{"formula": "monoclinic BiSn4As2", "sg": "C2/m", "xc": "MACE-MPA-0 (machine-learned potential)", "cell volume per atom [Å^3/atom]": 27.6}